{"compound": "IrHf2Si2", "space_group": "P4/mbm, No. 127", "method": "TPSS", "density of states within about 0.4 eV of the Fermi energy [states/eV per atom]": 0.356}
{"compound": "MgSnGe2O6", "space_group": "C2/c", "system": "(001) surface, 8.0 Å film", "method": "DFT-PBEsol", "calculated minimum direct band gap [eV]": 2.410}
{"compound": "Mo3NbHf2", "space_group": "R-3m, No. 166", "method": "BLYP", "density of states within about 0.4 eV of the Fermi energy [states/eV per atom]": 0.742}
{"compound": "Sn4Cu3MgCa2", "space_group": "C222, No. 21", "system": "Cu-site Li (LiCu) (8-fold site), substituted fraction x = 1/9", "method": "DFT-PBEsol", "substitution energy E_sub [eV]": -0.51}